Relaxed structures from a DFT study of these cases:
- N on O's site with added H near the interface of amorphous Al2O3 on bixbyite In2O3(001)
- N on O's site near the interface of amorphous Al2O3 on bixbyite In2O3(001)

They can include metastable forms and reference structures, such as a clean host or a free molecule. Learned potentials proposed many of the starting structures, and made any amorphous part.

A periodic cell (Al44HIn48NO137, charge +6), relaxed in r2SCAN:
231
Lattice="10.1571 0 0 0 10.1571 0 0 0 26.5713" pbc="T T T"
O 2.84 4.436 0.037
O 6.659 4.142 0.078
O 3.921 9.328 0.293
In 2.656 7.763 1.003
In 0.009 5.027 1.094
In 0.215 9.811 1.075
In 7.955 2.72 1.172
In 5.329 5.409 1.24
In 7.604 7.744 1.188
In 5.281 0.465 1.306
In 2.801 2.629 1.28
O 9.335 1.256 2.041
O 1.249 6.382 2.024
O 4.294 3.932 2.238
O 6.332 9.072 2.161
O 4.002 6.74 2.324
O 1.386 3.665 2.428
O 1.722 9.132 2.408
O 8.78 4.157 2.493
O 6.786 6.303 2.517
O 9.102 8.65 2.455
O 3.71 1.228 2.58
O 6.546 1.707 2.57
In 7.855 0.109 3.346
In 2.716 5.189 3.297
In 0.495 7.729 3.642
In 10.036 2.688 3.654
In 5.529 7.714 3.691
In 4.975 2.619 3.791
In 2.677 0.107 4.027
In 7.79 5.214 4.076
O 8.788 1.271 4.834
O 1.385 1.716 4.767
O 6.473 3.649 4.824
O 1.735 6.328 4.805
O 9.118 6.796 4.777
O 4.014 8.686 4.752
O 6.804 9.173 4.848
O 3.669 4.101 4.885
O 9.242 4.011 5.225
O 6.335 6.413 5.24
O 1.254 9.09 5.197
O 4.114 1.304 5.285
In 0.162 0.481 6.195
In 2.702 2.684 6.21
In 7.806 2.678 6.213
In 5.23 4.872 6.226
In 0.167 5.569 6.191
In 2.677 7.747 6.189
In 7.771 7.765 6.194
In 5.243 9.937 6.202
O 6.353 1.339 7.176
O 1.275 4.033 7.176
O 4.103 6.417 7.162
O 9.194 9.107 7.164
O 1.717 1.266 7.547
O 6.805 4.097 7.542
O 8.742 6.341 7.534
O 3.643 9.181 7.536
O 9.116 1.703 7.626
O 1.34 6.806 7.613
O 6.42 8.723 7.614
O 4.026 3.641 7.662
In 7.754 0.141 8.366
In 2.684 5.23 8.371
In 0.491 2.699 8.703
In 5.574 2.667 8.726
In 4.865 7.773 8.7
In 9.945 7.769 8.716
In 7.768 5.231 9.043
In 2.68 0.153 9.06
O 9.115 3.657 9.835
O 6.411 6.817 9.837
O 4.029 1.705 9.926
O 3.623 6.366 9.916
O 1.308 8.758 9.88
O 8.681 9.188 9.927
O 6.787 1.226 9.965
O 1.717 4.142 9.958
O 1.242 1.367 10.32
O 6.354 4.031 10.275
O 9.174 6.447 10.327
O 4.096 9.136 10.325
In 2.674 2.69 11.234
In 7.766 2.692 11.209
In 0.133 4.9 11.212
In 5.226 5.573 11.17
In 2.669 7.813 11.219
In 0.06 10.018 11.206
In 5.211 0.495 11.296
In 7.696 7.762 11.259
O 4.148 4.008 12.177
O 1.249 6.431 12.324
O 9.172 1.372 12.365
O 6.191 9.095 12.434
O 8.737 4.116 12.562
O 6.729 6.305 12.62
O 3.998 6.821 12.584
O 9.001 8.796 12.617
O 6.422 1.804 12.676
O 1.383 3.652 12.713
O 1.601 9.269 12.655
O 3.628 1.375 12.844
In 2.737 5.242 13.242
In 7.672 0.151 13.385
In 0.409 7.837 13.668
In 4.909 2.803 13.791
In 9.956 2.798 13.766
In 5.466 7.568 13.878
In 2.512 0.257 14.143
In 7.815 5.205 14.076
O 9.056 6.754 14.595
O 3.823 4.585 14.856
N 3.444 8.498 14.889
O 0.983 1.472 15.037
O 6.519 3.588 15.093
O 2.286 7.544 15.113
O 7.115 8.829 15.062
O 8.426 1.21 15.19
O 5.6 1.114 15.309
O 9.211 3.986 15.346
O 6.233 6.278 15.414
O 9.929 9.053 15.558
Al 8.553 7.943 15.737
Al 7.018 2.031 15.817
H 6.673 9.294 15.791
Al 9.895 0.576 15.945
O 3.992 8.7 16.157
O 1.597 3.882 16.28
Al 6.025 4.813 16.312
Al 4.573 0.221 16.429
O 3.164 1.198 16.371
Al 3.163 4.705 16.461
Al 10.153 4.661 16.645
Al 1.774 2.145 16.791
Al 1.763 7.267 16.847
O 0.28 6.356 16.916
O 4.666 3.988 17.168
O 7.496 4.962 17.391
O 0.388 1.186 17.515
O 8.287 7.893 17.479
O 7.207 2.12 17.576
O 2.912 6.083 17.593
O 5.728 9.85 17.635
O 1.244 8.53 17.991
O 9.748 3.976 18.321
Al 7.727 6.435 18.348
Al 7.957 3.526 18.432
O 2.343 2.928 18.462
Al 4.107 3.208 18.65
Al 9.74 8.099 18.605
Al 6.476 0.889 18.808
Al 5.653 8.439 18.833
O 3.948 8.13 18.999
O 6.173 6.732 19.078
Al 0.56 0.811 19.287
O 4.864 1.747 19.319
Al 3.36 6.334 19.419
Al 2.388 8.811 19.363
Al 1.016 3.67 19.47
O 8.947 6.82 19.621
O 9.557 9.608 19.587
O 2.253 0.348 19.722
O 6.82 3.982 19.686
O 4.191 4.644 19.664
O 6.644 9.491 19.811
O 7.646 1.527 20.05
O 1.883 7.312 20.141
O 0.186 2.281 20.222
O 1.839 4.853 20.522
Al 5.86 5.401 20.521
Al 3.872 1.042 20.788
Al 8.129 9.934 20.777
Al 6.48 2.677 20.968
O 4.322 6.479 21.069
Al 8.481 6.808 21.382
O 3.017 2.483 21.475
Al 3.607 4.224 21.472
Al 1.448 6.323 21.562
O 5.492 1.31 21.714
Al 9.261 2.371 21.702
O 7.12 5.811 21.722
O 3.64 9.538 21.703
O 5.38 4.024 21.755
O 7.905 8.44 21.846
O 9.115 0.625 22.066
O 7.743 3.106 22.114
O 9.939 6.122 22.106
Al 3.958 7.789 22.195
O 0.19 3.432 22.629
O 2.323 7.343 22.748
Al 1.859 2.811 22.926
O 1.449 0.968 22.964
O 2.752 4.537 22.988
Al 6.766 4.322 23.131
Al 2.884 10.153 23.194
Al 10.116 0.094 23.437
Al 6.958 8.399 23.378
Al 5.673 1.235 23.463
Al 9.854 4.95 23.509
O 5.208 7.911 23.465
O 0.056 8.573 23.945
O 6.894 10.117 23.983
O 4.066 0.909 24.1
O 6.063 2.798 24.132
O 8.275 4.728 24.177
O 5.892 5.426 24.261
O 7.857 7.383 24.467
Al 1.704 7.653 24.524
O 0.865 5.794 24.575
O 2.525 9.26 24.609
O 1.73 3.087 24.691
O 9.495 1.101 24.816
Al 2.468 4.865 24.802
Al 4.921 6.742 24.878
O 3.179 6.664 25.183
Al 7.904 0.453 25.391
Al 7.367 5.751 25.373
Al 9.368 7.822 25.41
Al 0.531 2.214 25.625
Al 3.255 0.369 25.744
Al 5.552 2.956 25.807
O 4.115 4.382 25.77
O 6 6.837 26.338
O 0.88 8.026 26.274
O 8.559 9.227 26.32
O 6.863 1.447 26.375
O 1.637 1.09 26.542
O 4.285 1.821 26.486
O 8.765 6.37 26.543
O 9.736 3.318 26.562

A periodic cell (Al44HIn48NO137, charge +5, net moment 1 μB), relaxed in HSE06:
231
Lattice="10.1571 0 0 0 10.1571 0 0 0 26.5713" pbc="T T T"
O 6.64 4.17 0.059
O 2.078 4.516 0.227
O 3.886 9.402 0.341
In 2.63 7.803 1.045
In 7.955 2.756 1.15
In 0.175 4.973 1.062
In 0.209 9.864 1.079
In 2.762 2.793 1.239
In 5.341 5.467 1.246
In 7.645 7.776 1.202
In 5.264 0.541 1.3
O 9.322 1.285 2.068
O 1.222 6.458 2.139
O 6.337 9.121 2.141
O 4.265 4.029 2.203
O 4.008 6.799 2.342
O 1.708 9.208 2.426
O 8.811 4.182 2.476
O 6.789 6.353 2.518
O 9.1 8.705 2.477
O 3.684 1.343 2.563
O 6.532 1.759 2.57
O 1.415 3.66 2.645
In 7.847 0.166 3.333
In 2.69 5.257 3.324
In 10.027 2.716 3.685
In 0.498 7.787 3.666
In 5.539 7.776 3.681
In 4.961 2.695 3.758
In 2.687 0.182 4.013
In 7.823 5.25 4.046
O 1.382 1.735 4.838
O 6.482 3.699 4.813
O 9.131 6.834 4.795
O 4.035 8.755 4.765
O 8.787 1.304 4.853
O 3.698 4.16 4.89
O 1.756 6.385 4.876
O 6.818 9.221 4.851
O 9.239 4.062 5.25
O 6.356 6.463 5.229
O 1.284 9.138 5.214
O 4.138 1.365 5.28
In 0.186 0.524 6.207
In 2.724 2.734 6.208
In 7.816 2.723 6.204
In 5.255 4.927 6.208
In 0.189 5.613 6.2
In 2.704 7.808 6.202
In 7.789 7.807 6.187
In 5.264 9.995 6.194
O 6.38 1.383 7.188
O 1.306 4.084 7.19
O 4.138 6.469 7.187
O 9.223 9.148 7.179
O 6.825 4.146 7.541
O 8.775 6.399 7.543
O 1.753 1.314 7.594
O 9.145 1.749 7.63
O 6.452 8.778 7.617
O 3.682 9.231 7.568
O 4.054 3.695 7.663
O 1.38 6.858 7.651
In 7.796 0.184 8.362
In 2.722 5.284 8.375
In 0.531 2.732 8.707
In 5.604 2.723 8.715
In 4.909 7.823 8.706
In 9.994 7.822 8.722
In 7.801 5.274 9.032
In 2.727 0.209 9.094
O 9.161 3.701 9.835
O 6.45 6.863 9.85
O 1.754 4.176 9.944
O 3.679 6.419 9.95
O 1.368 8.806 9.945
O 8.752 9.245 9.939
O 6.838 1.275 9.953
O 4.08 1.768 9.951
O 6.393 4.075 10.275
O 9.215 6.473 10.302
O 1.304 1.406 10.383
O 4.145 9.19 10.356
In 7.816 2.735 11.189
In 2.725 2.788 11.243
In 0.192 4.944 11.197
In 5.255 5.615 11.176
In 7.79 7.792 11.231
In 5.283 0.547 11.278
In 2.743 7.851 11.264
In 0.142 10.024 11.251
O 4.146 4.13 12.198
O 1.309 6.476 12.221
O 9.231 1.393 12.363
O 6.317 9.133 12.389
O 8.797 4.136 12.553
O 6.802 6.299 12.583
O 9.113 8.786 12.633
O 6.475 1.842 12.653
O 1.434 3.722 12.742
O 4.043 6.944 12.728
O 3.683 1.431 12.835
O 1.705 9.223 12.842
In 7.764 0.174 13.355
In 2.714 5.386 13.406
In 10.024 2.827 13.743
In 4.946 2.885 13.739
In 0.459 7.71 13.74
In 5.674 7.596 13.819
In 2.538 0.391 14.133
In 7.821 5.164 14.07
O 8.98 6.727 14.609
O 3.834 4.452 14.867
O 0.951 1.437 15.027
O 6.536 3.654 15.05
O 1.786 6.628 15.09
O 7.152 8.84 15.052
O 8.441 1.144 15.189
N 4.084 8.952 15.2
O 5.666 1.263 15.251
O 9.142 3.867 15.346
O 6.179 6.297 15.422
O 9.95 8.965 15.604
Al 7.117 2.119 15.766
Al 8.535 7.902 15.775
H 6.703 9.28 15.786
Al 9.899 0.496 15.943
O 3.618 8.196 16.037
Al 4.667 0.361 16.301
O 3.129 1.113 16.261
O 1.508 3.807 16.289
Al 5.952 4.818 16.297
Al 3.074 4.664 16.421
Al 10.032 4.546 16.679
Al 1.751 2.081 16.796
Al 1.509 6.973 16.802
O 4.611 3.969 17.161
O 10.116 6.225 17.165
O 7.437 4.889 17.381
O 0.406 1.08 17.504
O 7.154 2.062 17.533
O 8.187 7.888 17.497
O 5.619 9.768 17.543
O 2.738 5.935 17.627
O 1.205 8.33 17.962
O 9.662 3.788 18.302
Al 7.718 6.367 18.329
O 2.334 2.813 18.423
Al 7.875 3.44 18.439
Al 4.086 3.16 18.636
Al 9.702 7.975 18.595
Al 6.419 0.817 18.762
Al 5.591 8.337 18.802
O 3.898 7.995 18.936
O 6.164 6.658 19.07
Al 0.553 0.707 19.288
O 4.817 1.667 19.273
Al 2.348 8.67 19.33
Al 0.977 3.579 19.399
Al 3.148 6.155 19.459
O 8.889 6.751 19.631
O 9.533 9.521 19.552
O 2.236 0.22 19.689
O 6.75 3.917 19.675
O 4.175 4.558 19.678
O 6.6 9.429 19.728
O 7.604 1.464 19.992
O 0.205 2.191 20.215
O 1.785 4.871 20.261
O 1.879 7.278 20.275
Al 5.834 5.376 20.511
Al 8.104 9.86 20.729
Al 3.855 0.975 20.782
Al 6.465 2.623 20.955
O 4.278 6.4 21.073
Al 3.644 4.164 21.447
Al 8.496 6.743 21.393
O 3.022 2.446 21.472
O 5.483 1.267 21.692
Al 9.254 2.304 21.68
O 7.114 5.753 21.716
Al 1.554 6.136 21.715
O 3.65 9.521 21.726
O 5.381 3.977 21.775
O 7.867 8.384 21.817
O 9.099 0.559 22.025
O 7.749 3.064 22.053
O 9.963 6.059 22.104
Al 3.936 7.752 22.175
O 0.129 3.386 22.614
O 2.503 4.669 22.695
O 2.348 7.357 22.823
O 1.442 0.95 22.943
Al 1.807 2.826 22.863
Al 6.797 4.279 23.1
Al 2.88 10.137 23.215
Al 10.11 0.071 23.424
Al 5.68 1.193 23.45
O 5.203 7.857 23.449
Al 6.952 8.363 23.375
Al 9.863 4.93 23.521
O 0.048 8.564 23.963
O 6.891 10.078 23.976
O 4.075 0.903 24.105
O 6.168 2.734 24.09
O 8.263 4.725 24.162
O 5.862 5.374 24.252
O 7.847 7.354 24.466
O 1.733 3.118 24.615
O 0.856 5.816 24.569
Al 1.709 7.656 24.556
O 2.512 9.283 24.651
O 9.488 1.099 24.778
Al 4.895 6.716 24.874
Al 2.401 4.859 25.094
O 3.174 6.657 25.293
Al 7.902 0.459 25.381
O 4.216 4.286 25.401
Al 7.377 5.73 25.405
Al 9.368 7.805 25.42
Al 0.521 2.248 25.588
Al 5.541 3.014 25.714
Al 3.231 0.422 25.767
O 5.987 6.822 26.314
O 0.878 8.041 26.304
O 8.566 9.233 26.315
O 6.86 1.434 26.383
O 1.615 1.141 26.525
O 4.264 1.913 26.477
O 9.653 3.278 26.527
O 8.766 6.378 26.557
